Simulation summary

Compound  Space group  Case  Functional  Result
zirconium antimonide Zr10Sb7  No. 162  -  r2SCAN  density ρ 7.70 g/cc; cohesive energy (E_coh) 5.23 eV/atom; N(EF) 0.60 per eV per atom
terbium cobalt boride TbCo2B2  No. 139  -  PBE  density ρ 8.30 g/cc; decomposition energy ΔEd (compound minus competing phases) -61 meV/atom; N(EF) 0.32 per eV per atom
potassium lithium titanium sulfide K2Li2TiS4  No. 132  -  r2SCAN  ε∞ (r2SCAN) 3.57
TlPt2S3  P-3m1  -  r2SCAN+rVV10  density ρ 8.98 g/cc; decomposition energy ΔEd (compound minus competing phases) -34 meV/atom; cohesive energy (E_coh) 4.50 eV/atom
Rb3KAs2O5  No. 8  -  an optimally tuned hybrid with spin-orbit coupling  theoretical Eg 5.88 eV
hexagonal gadolinium chloride  -  -  r2SCAN  modulus of elasticity in shear 20 GPa; Young modulus 51 GPa
silver cobalt fluoride AgCoF5  No. 15  -  r2SCAN+U  largest altermagnetic splitting between spin-up and spin-down bands 0.11 eV; average altermagnetic spin splitting 0.021 eV; E(lowest non-altermagnetic order) − E(lowest altermagnetic order) 13.4 meV per magnetic atom
Cu3HgS8  R-3  -  the RPA on formation and cohesion (on PBEsol's orbitals)  ΔEf^RPA -0.11 eV/atom; cohesive energy E_coh from ACFDT-RPA 2.74 eV/atom
tetragonal Sr2FeOsO6  -  double counting: following, kelvin: 600  PBEsol+DMFT at 600 K  magnetic-ion share of the DMFT DOS at the gap edge where that share is smaller (0 if gapless or if a wide band sets the gap) 0.0 %
SiHTe  No. 148  -  r2SCAN  volume 31.4 Å³ per atom
3R-NbSe2  R3m  -  PBE  heat of formation -0.87 eV/atom
Rb4SnO4  P-1  -  r2SCAN  theoretical Eg 2.82 eV
RbCuTe  P63/mmc  -  r2SCAN+rVV10  heat of formation -0.68 eV/atom
magnesium manganese hydride MgMn2H4  No. 227  -  r2SCAN  heat of formation -0.05 eV/atom
lead copper scandium oxide PbCu2Sc2O5  No. 11  -  r2SCAN+rVV10  net spin moment 0.00 Bohr magnetons per atom
rubidium platinum scandium sulfide Rb3Pt2Sc3S10  No. 8  -  r2SCAN+rVV10  density ρ 4.10 g/cc; decomposition energy ΔEd (compound minus competing phases) 40 meV/atom; cohesive energy (E_coh) 4.69 eV/atom